Calculated properties

Task: estimate the GGA-PBEsol result for Ag2AuSn (P3m1).
Answer: ⟨v$_{F}$⟩ 10.18 10⁵ m/s

Task: estimate the GGA-PBEsol result for HfN (hafnium(III) nitride) (P6$_{3}$/mmc) (remark: doubtful).
Answer: ⟨v$_{F}$⟩ 5.057 10⁵ m/s

Task: estimate the vdW-DF-cx result for GaAlNSb (P3m1) (remark: doubtful).
Answer: ⟨v$_{F}$⟩ 7.949 10⁵ m/s

Q: What does optB88-vdW give for Au$_{3}$Zn (Pm$\bar{3}$m) (in the unit cell of Au$_{3}$Cd) (remark: doubtful)?
A: The ⟨v$_{F}$⟩ is 10.58 10⁵ m/s.

Q: What does r2SCAN+rVV10 give for NbN (Fm-3m)?
A: The ⟨v$_{F}$⟩ is 9.070 10⁵ m/s.

Task: estimate the GGA-PBEsol result for L12 SiNi$_{3}$.
Answer: ⟨v$_{F}$⟩ 1.677 10⁵ m/s, unscreened plasma energy averaged over polarisation directions 1.828 eV and (ρλ)_avg over directions 24.66 10⁻¹⁶ Ω m²

Task: estimate the r²SCAN result for Rh (elemental rhodium) (P6$_{3}$/mmc) (remark: doubtful).
Answer: ⟨v$_{F}$⟩ 4.324 10⁵ m/s

Q: What does optB86b-vdW give for SnBi (Fm$\bar{3}$m) (remark: doubtful)?
A: The ⟨v$_{F}$⟩ is 12.85 10⁵ m/s.

Q: What does vdW-DF-cx give for InGaAs$_{2}$ (R$\bar{3}$m) (remark: doubtful)?
A: The ⟨v$_{F}$⟩ is 7.569 10⁵ m/s.

Task: estimate the GGA-PBEsol result for SiSn (P6$_{3}$/mmc) (remark: doubtful).
Answer: ⟨v$_{F}$⟩ 10.19 10⁵ m/s

Q: What does SCAN give for B2 AlIr (Pm$\bar{3}$m)?
A: The ⟨v$_{F}$⟩ is 4.420 10⁵ m/s.

Q: What does PW91 give for TiPt (Pm$\bar{3}$m) (in the unit cell of TiFe) (remark: doubtful)?
A: The ⟨v$_{F}$⟩ is 4.616 10⁵ m/s.

Task: estimate the WC result for InBi (indium monobismuthide) (Pmmn) (-3% biaxial strain parallel to (001)) (remark: doubtful).
Answer: ⟨v$_{F}$⟩ 9.317 10⁵ m/s

Q: What does GFN1-xTB (tight binding) give for ZrS$_{2}$ (zirconium disulphide) (Fm$\bar{3}$m)?
A: The ⟨v$_{F}$⟩ is 0.909 10⁵ m/s and the relative energy vs. the P42/nmc polymorph is 31.35 meV/atom.

Task: estimate the r²SCAN result for SrPb (Cmcm) (remark: doubtful).
Answer: ⟨v$_{F}$⟩ 4.842 10⁵ m/s

Task: estimate the GGA-PBE result for PtPb (P63/mmc) (remark: doubtful).
Answer: ⟨v$_{F}$⟩ 7.429 10⁵ m/s

Q: What does PBE+SOC give for HgTi3 (Pm-3m) (remark: doubtful)?
A: The ⟨v$_{F}$⟩ is 2.338 10⁵ m/s.

Task: estimate the PW91 result for CsK3 (Fm-3m) (remark: doubtful).
Answer: ⟨v$_{F}$⟩ 5.240 10⁵ m/s

Q: What does PBE+D3(BJ)+SOC give for BaSi (barium monosilicide) (Cmcm) (remark: doubtful)?
A: The ⟨v$_{F}$⟩ is 2.881 10⁵ m/s.

Task: estimate the rSCAN result for CoFe (Pm$\bar{3}$m) (uniaxial [111] strain of +3%) (remark: doubtful).
Answer: ⟨v$_{F}$⟩ 7.345 10⁵ m/s

Q: What does LAK give for AgAl (R-3m) (remark: doubtful)?
A: The ⟨v$_{F}$⟩ is 10.04 10⁵ m/s.

Task: estimate the GGA-PBEsol result for WC-type vanadium(III) nitride (P$\bar{6}$m2).
Answer: ⟨v$_{F}$⟩ 2.535 10⁵ m/s

Task: estimate the GGA-PBE result for CaTiAsBr (Pmm2) (in the unit cell of CaTiAsI).
Answer: ⟨v$_{F}$⟩ 2.037 10⁵ m/s and largest local magnetic moment (spin contribution) 1.399 μ_B

Task: estimate the GGA-PBE result for Mg$_{2}$CoAg (P4/mmm).
Answer: ⟨v$_{F}$⟩ 4.346 10⁵ m/s